compound	space group	theory	remark	smallest separation between any lead atom and another atom [angstrom]
rhombohedral Pb₂HfTiO₆	R3m	GGA-PBE	doubtful	2.487